- monoclinic ZrO2 in P21/c, Ga on Zr's site next to Ge on Zr's site, charge -3, atom: O with 1 Ga at 1.93 Å and 2 Zr at 2.13 to 2.16 Å, 1.9 Å from the defect: PBEsol ΔSCF on r²SCAN geometries (remark: such values missed their lab check) core-level O 1s binding-energy shift (relative to the same site in the perfect crystal) -1.02 eV, core-level O 1s binding-energy shift (relative to the mean over O's sites in the perfect crystal) -0.80 eV